formula & space group & case & theory & remark & result \\
\hline
HfTiNbN$_3$ & I4mm & +1% uniaxial strain along [110], other dimensions held & PBE & - & density of states within about 0.2 eV of the Fermi level 0.387 states/eV per atom \\
NbWSe$_2$Te$_2$ & P3m1 & -1% biaxial strain in the (0001) plane & PBE+D3(BJ) & - & density of states within about 0.2 eV of the Fermi level 0.618 states/eV per atom; energy relative to the unstrained cell 2.834 meV/atom; mean in-plane stress, positive in tension -1.778 GPa \\
half-Heusler VNiAs & F-43m & - & r2SCAN & - & density of states within about 0.2 eV of the Fermi level 0.718 states/eV per atom; mean Fermi velocity 1.474 10⁵ m/s; spin polarisation near the Fermi level 97.79 %; largest spin moment on one atom 1.950 μB \\
gamma''-iron mononitride & - & +1.5% biaxial strain in the (001) plane & LDA & - & density of states within about 0.2 eV of the Fermi level 0.651 states/eV per atom; mean Fermi velocity 3.649 10⁵ m/s; energy relative to the unstrained cell 3.108 meV/atom; mean in-plane stress, positive in tension 3.793 GPa \\
Cu$_2$PbNP & P4/mmm & - & r2SCAN & - & density of states within about 0.2 eV of the Fermi level 0.622 states/eV per atom \\
PbVO$_2$S & P4/mmm & - & r2SCAN & - & density of states within about 0.2 eV of the Fermi level 0.253 states/eV per atom; spin polarisation near the Fermi level 84.17 %; largest spin moment on one atom 1.189 μB \\
tungsten tetraboride & Immm & +0.75% biaxial strain in the (001) plane & PBE & - & density of states within about 0.2 eV of the Fermi level 0.085 states/eV per atom \\
Ni$_6$CuAl & P4/mmm & +5.4% shear strain between [001] and [110] & PBEsol & - & density of states within about 0.2 eV of the Fermi level 1.088 states/eV per atom; spin polarisation near the Fermi level -38.63 %; largest spin moment on one atom 0.411 μB; energy relative to the unstrained cell 12.64 meV/atom; shear stress 6.951 GPa \\
Ga$_4$Sb$_3$P & P-43m & - & LDA & doubtful & density of states within about 0.2 eV of the Fermi level 0.031 states/eV per atom \\
MnP-type PtGe & Pnma & +2.25% biaxial strain in the (001) plane, other dimensions held & PBE & - & density of states within about 0.2 eV of the Fermi level 0.256 states/eV per atom \\
SnSi$_2$ & P6/mmm & - & revPBE & - & density of states within about 0.2 eV of the Fermi level 0.514 states/eV per atom; mean Fermi velocity 12.07 10⁵ m/s \\
Cd$_2$MoC$_2$ & Imm2 & - & PBEsol & - & density of states within about 0.2 eV of the Fermi level 0.270 states/eV per atom \\
PtCoB$_2$ & Pmn2$_1$ & on the lattice of FeCoB2 & LDA & - & density of states within about 0.2 eV of the Fermi level 0.536 states/eV per atom \\
NiCu & P-6m2 & - & PBEsol & doubtful & density of states within about 0.2 eV of the Fermi level 0.835 states/eV per atom \\
Sr$_2$TaSnO$_6$ & P4/mmm & at 5 GPa & LAK & - & density of states within about 0.2 eV of the Fermi level 0.341 states/eV per atom \\
purple gold (AuAl$_2$) & - & +1% uniaxial strain along [111], other dimensions held & PBEsol & - & density of states within about 0.2 eV of the Fermi level 0.306 states/eV per atom; mean Fermi velocity 10.86 10⁵ m/s; energy relative to the unstrained cell 1.072 meV/atom; uniaxial stress, positive in tension 1.869 GPa \\
V$_3$B$_4$ & Immm & +2% biaxial strain in the (010) plane, other dimensions held & PBEsol & - & density of states within about 0.2 eV of the Fermi level 0.420 states/eV per atom; energy relative to the unstrained cell 15.15 meV/atom; mean in-plane stress, positive in tension 14.05 GPa \\
CoIrAl$_2$ & Fm-3m & - & r2SCAN & - & density of states within about 0.2 eV of the Fermi level 0.368 states/eV per atom; mean Fermi velocity 3.449 10⁵ m/s \\
SrCaPd$_4$As$_4$ & C2/m & on the lattice of SrCaNi4As4 & PBEsol & - & density of states within about 0.2 eV of the Fermi level 0.332 states/eV per atom \\
Nb$_2$AlC MAX phase & - & -1.5% biaxial strain in the (0001) plane & PBE & - & density of states within about 0.2 eV of the Fermi level 0.395 states/eV per atom; energy relative to the unstrained cell 6.808 meV/atom; mean in-plane stress, positive in tension -4.973 GPa \\
AgAl$_3$ & Pm-3m & on the lattice of CuAl3 & PBE & - & density of states within about 0.2 eV of the Fermi level 0.322 states/eV per atom; mean Fermi velocity 13.11 10⁵ m/s \\
ReMoO6 & P4/mmm & +2% uniaxial strain along [100] & PBEsol & - & density of states within about 0.2 eV of the Fermi level 0.160 states/eV per atom; uniaxial stress, positive in tension 11.17 GPa \\
Au3Ag5 & Pm & -1% uniaxial strain along [100] & PBEsol & - & density of states within about 0.2 eV of the Fermi level 0.276 states/eV per atom; energy relative to the unstrained cell 0.424 meV/atom; uniaxial stress, positive in tension -0.814 GPa \\
TaZrC$_2$ & P-6m2 & at 6 GPa & PBE & - & density of states within about 0.2 eV of the Fermi level 0.294 states/eV per atom; mean Fermi velocity 5.765 10⁵ m/s \\
AlMoN$_2$ & P-3m1 & on the lattice of CrMoN2 & rSCAN & - & density of states within about 0.2 eV of the Fermi level 0.260 states/eV per atom; mean Fermi velocity 6.593 10⁵ m/s \\
SbAlP$_2$ & R3m & - & PW91 & doubtful & density of states within about 0.2 eV of the Fermi level 0.093 states/eV per atom \\
Hf$_2$TiC$_3$ & P-3m1 & +1.5% biaxial strain in the (0001) plane & LDA (VWN) & - & density of states within about 0.2 eV of the Fermi level 0.155 states/eV per atom \\
Ir4InAlB4 & C2/m & - & vdW-DF2 & - & density of states within about 0.2 eV of the Fermi level 0.164 states/eV per atom \\
SbFeO3 & R3c & no spin & PW91 & - & density of states within about 0.2 eV of the Fermi level 0.747 states/eV per atom \\
Nb4CN2 & I4/mmm & - & PBE & - & density of states within about 0.2 eV of the Fermi level 0.468 states/eV per atom \\
hcp elemental iron & - & - & TPSS & doubtful & density of states within about 0.2 eV of the Fermi level 1.233 states/eV per atom; mean Fermi velocity 3.560 10⁵ m/s \\
Ti$_3$NiSi$_4$ & Pm & -0.75% uniaxial strain along [001] & PBEsol & - & density of states within about 0.2 eV of the Fermi level 0.534 states/eV per atom \\